BiMnS$_{2}$Br (space group C2/m, no. 12)
functional: DFT-r2SCAN
magnetic moment per atom: 0.0 μ_B/atom